{"formula": "Ga3AsTe3", "sg": "Pmn21", "xc": "r2SCAN+rVV10", "calculated smallest same-k valence-to-conduction gap with SOC [eV]": 0.34}
{"formula": "orthorhombic Sc₆Ir₅Zn", "sg": "#71", "xc": "r²SCAN", "scandium 3d occupation number per atom": 1.9, "normalized first moment of the occupied Sc 3d projected density of states about EF [eV]": -2.69, "iridium 5d occupation number per atom": 8.1, "normalized first moment of the occupied Ir 5d projected density of states about EF [eV]": -2.96, "zinc 3d occupation number per atom": 9.9, "normalized first moment of the occupied Zn 3d projected density of states about EF [eV]": -7.54}
{"formula": "monoclinic pentabismuth heptaoxide nitrate", "sg": "#14", "xc": "r²SCAN", "calculated energy band gap [eV]": 3.06}
{"formula": "tetragonal FeWO₄Cl", "sg": "#129", "xc": "r2SCAN+U+rVV10 shifted to the HSE06 gap", "long-wavelength index of refraction": 2.00, "ion-clamped dielectric constant": 4.01, "refractive index at 589 nm": 2.08, "optical anisotropy Δn in the long-wavelength limit": 0.073, "birefringence at 589 nm": 0.094, "Abbe value": 16}
{"formula": "tetragonal LaNiRuP₂", "sg": "#119", "xc": "r²SCAN", "ruthenium 4d occupation number per atom": 7.4, "normalized first moment of the occupied Ru 4d projected density of states about EF [eV]": -3.46, "phosphorus 3p occupation number per atom": 3.5, "normalized first moment of the occupied P 3p projected density of states about EF [eV]": -4.55}
{"formula": "rhombohedral V₂Cr₂Al", "sg": "#166", "xc": "r²SCAN", "logarithmic volume derivative of the magnetic moment": 3.42, "incompressibility K [GPa]": 97.9}
{"formula": "rhombohedral MnSc₃Se₆", "sg": "#148", "xc": "r²SCAN", "effective mass of electrons [mₑ]": 1.70}
{"formula": "orthorhombic K₂AgI₃", "sg": "#62", "xc": "r2SCAN+rVV10", "formation energy [eV atom⁻¹]": -1.22}
{"formula": "Sr6Pd2N", "sg": "P21/c", "xc": "r²SCAN", "palladium 4d occupation number per atom": 9.7, "normalized first moment of the occupied Pd 4d projected density of states about EF [eV]": -2.61, "nitrogen 2p occupation number per atom": 4.9, "normalized first moment of the occupied N 2p projected density of states about EF [eV]": -2.06}
{"formula": "orthorhombic Ca₄PdSn₈", "sg": "#25", "xc": "r²SCAN", "Ca-3d N(EF) per eV per Ca atom": 0.41, "Pd-4d N(EF) per eV per Pd atom": 0.20, "Sn-5s N(EF) per eV per Sn atom": 0.061, "Sn-5p N(EF) per eV per Sn atom": 0.49}
{"formula": "triclinic C₂₀H₁₆ClNO", "sg": "#2", "xc": "r2SCAN+rVV10", "nitrogen 2p occupation number per atom": 3.7, "mean energy of the filled nitrogen 2p states measured from the valence band edge [eV]": -5.54, "chlorine 3p occupation number per atom": 5.1, "mean energy of the filled chlorine 3p states measured from the valence band edge [eV]": -3.70}
{"formula": "tetragonal protactinium tetrachloride", "sg": "#141", "xc": "r2SCAN+rVV10", "effective mass of electrons [mₑ]": 14.00}
{"formula": "triclinic La₂CrO₂Se₂", "sg": "#2", "xc": "r²SCAN", "maximum spin moment within an atomic sphere [Bohr magnetons]": 2.99}
{"formula": "monoclinic Sr₂ScTaO₆", "sg": "#14", "xc": "r2SCAN with spin–orbit coupling", "VB spin splitting [meV]": 0.00, "spin-splitting parameter α of the valence band [eV Å]": 0.00, "conduction-band spin splitting [meV]": 0.00, "k-linear conduction-band spin-splitting coefficient [eV Å]": 0.00}
{"formula": "monoclinic NaEuP₄O₁₂", "sg": "#14", "xc": "r²SCAN", "first-neighbor distance r(P–O) [Å]": 1.48, "first-neighbor distance r(Eu–O) [Å]": 2.36, "first-neighbor distance r(Na–O) [Å]": 2.37}
{"formula": "orthorhombic NbVO₄", "sg": "#35", "xc": "r2SCAN+U", "shear elastic modulus [GPa]": 85.4, "Young's modulus [GPa]": 225, "Poisson's ratio ν": 0.32, "theoretical density [g cm⁻³]": 5.17, "incompressibility K [GPa]": 197, "A^U": 1.2}